Simulation summary

Compound & Space group & Method & Remark & Mixing energy relative to YSc2Al2N5 and GaSc2Al2N5 in the C2/m structure [meV per atom] \\
\hline
Al4Sc4GaYN10 & C2, monoclinic & DFT-LDA & doubtful: it includes the strain energy of another functional's geometry & -2.246 \\